Calculated properties

PBEsol at r²SCAN's lattice predicts that a defect pair of the nitrogen self-interstitial and hafnium on the aluminum site (N_i–Hf_Al) in wurtzite AlN (q = +1, point group C1, approximately Cs) (remark: the structure changed as it relaxed) has a bond length N-N (at the defect) of 1.363 Å.